Q: What does SCAN give for cubic HfO<sub>2</sub> (remark: doubtful: it includes the strain energy of another functional's geometry)?
A: The energy relative to the Pca21 structure is 68.29 meV/atom.